| compound | space group | system | theory | nitrogen–titanium bond distance in the defect center [Å] | net μ_spin [Bohr magnetons] |
|---|---|---|---|---|---|
| beta-Ga2O3 | C2/m | N on O's site next to Ti on Ga's site, charge 0, at a 3-fold site of O and a 6-fold site of Ga, Cs symmetry | r2SCAN | 1.793 | 0 |